Computed values

tetragonal Ca5ZnGa4 in P4/mmm
functional: r²SCAN
unscreened intraband plasma energy: 5.90 eV
minimum principal-axis bare plasma energy ħω_p,min: 5.34 eV
lowest plasmon energy ħω_pl: 11.42 eV
−Re(ε)/Im(ε) at a wavelength of 633 nm: 1.0
solar absorptance of an opaque sample: 30 %
T_lum (film thickness 10 nm): 40 %

Ti3Au4Al in I4/mmm
functional: r²SCAN
unscreened intraband plasma energy: 3.77 eV
minimum principal-axis bare plasma energy ħω_p,min: 1.50 eV
lowest plasmon energy ħω_pl: 12.24 eV
−Re(ε)/Im(ε) at a wavelength of 633 nm: 0.12
solar absorptance of an opaque sample: 45 %
T_lum (film thickness 10 nm): 30 %

PdPtCuAl in Pmmm
functional: r²SCAN
unscreened intraband plasma energy: 4.71 eV
minimum principal-axis bare plasma energy ħω_p,min: 3.97 eV
lowest plasmon energy ħω_pl: 18.00 eV
−Re(ε)/Im(ε) at a wavelength of 633 nm: 0.25
solar absorptance of an opaque sample: 37 %
T_lum (film thickness 10 nm): 22 %

tetragonal Mg5PtAu4 in P4/mmm
functional: r²SCAN
unscreened intraband plasma energy: 7.93 eV
minimum principal-axis bare plasma energy ħω_p,min: 7.51 eV
lowest plasmon energy ħω_pl: 14.42 eV
−Re(ε)/Im(ε) at a wavelength of 633 nm: 2.0
solar absorptance of an opaque sample: 15 %
T_lum (film thickness 10 nm): 26 %

monoclinic Zr4C3 in C2/m
functional: r²SCAN
unscreened intraband plasma energy: 3.25 eV
minimum principal-axis bare plasma energy ħω_p,min: 2.89 eV
lowest plasmon energy ħω_pl: 16.61 eV
solar absorptance of an opaque sample: 53 %
T_lum (film thickness 10 nm): 34 %
hyperbolic bandwidth: 0.00 eV

CuNiSe4 in C2/m
functional: r²SCAN
unscreened intraband plasma energy: 4.68 eV
minimum principal-axis bare plasma energy ħω_p,min: 3.56 eV
lowest plasmon energy ħω_pl: 20.50 eV
−Re(ε)/Im(ε) at a wavelength of 633 nm: 0.77
solar absorptance of an opaque sample: 31 %
T_lum (film thickness 10 nm): 24 %

monoclinic ordered YSe0.2S0.8 in C2/m
functional: r²SCAN
unscreened intraband plasma energy: 5.24 eV
minimum principal-axis bare plasma energy ħω_p,min: 4.51 eV
lowest plasmon energy ħω_pl: 2.97 eV
transparency window width above the plasmon energy: 0.00 eV
−Re(ε)/Im(ε) at a wavelength of 633 nm: 3.0
solar absorptance of an opaque sample: 25 %

Nb4SnSiC2 in P-6m2
functional: r²SCAN
unscreened intraband plasma energy: 4.31 eV
minimum principal-axis bare plasma energy ħω_p,min: 2.84 eV
lowest plasmon energy ħω_pl: 20.37 eV
solar absorptance of an opaque sample: 42 %
T_lum (film thickness 10 nm): 23 %
hyperbolic bandwidth: 0.00 eV

Rh4Pt3Sn in C2/m
functional: r²SCAN
unscreened intraband plasma energy: 3.61 eV
minimum principal-axis bare plasma energy ħω_p,min: 3.50 eV
−Re(ε)/Im(ε) at a wavelength of 633 nm: 0.82
solar absorptance of an opaque sample: 25 %
T_lum (film thickness 10 nm): 18 %
hyperbolic bandwidth: 0.00 eV

rhombohedral PdPt2Bi2 in R-3m
functional: r²SCAN
unscreened intraband plasma energy: 6.72 eV
minimum principal-axis bare plasma energy ħω_p,min: 5.22 eV
lowest plasmon energy ħω_pl: 13.32 eV
−Re(ε)/Im(ε) at a wavelength of 633 nm: 0.69
solar absorptance of an opaque sample: 30 %
T_lum (film thickness 10 nm): 26 %

orthorhombic Hf2TiCu4Si4 in Immm
functional: r²SCAN
unscreened intraband plasma energy: 3.47 eV
minimum principal-axis bare plasma energy ħω_p,min: 3.12 eV
lowest plasmon energy ħω_pl: 17.88 eV
solar absorptance of an opaque sample: 48 %
T_lum (film thickness 10 nm): 21 %
hyperbolic bandwidth: 0.00 eV

monoclinic PtV2S6 in C2/m
functional: r2SCAN+rVV10
unscreened intraband plasma energy: 1.90 eV
minimum principal-axis bare plasma energy ħω_p,min: 0.50 eV
lowest plasmon energy ħω_pl: 7.58 eV
solar absorptance of an opaque sample: 60 %
T_lum (film thickness 10 nm): 37 %
hyperbolic bandwidth: 0.00 eV